DFT results

Al3B5N5P3 in Cm was studied in rVV10, where its computed smallest direct gap equals 2.082 eV.
AuInTe₂ in I-42m, #121 was studied in HSE06 hybrid DFT, where its computed smallest direct gap equals 1.900 eV.